r2SCAN+rVV10 run on Li₅SCl₃ [P3m1] finished: cell volume per atom = 19 A^3/atom
PBEsol run on K₂Cu₂Cd(CN)₆ [C2/m] finished: cell volume per atom = 18 A^3/atom
r2SCAN run on Na2RuSbO6 [R-3] finished: cell volume per atom = 13 A^3/atom
r2SCAN+rVV10 run on Ta₂RhIrSn₂ [I4̄2d] finished: cell volume per atom = 19 A^3/atom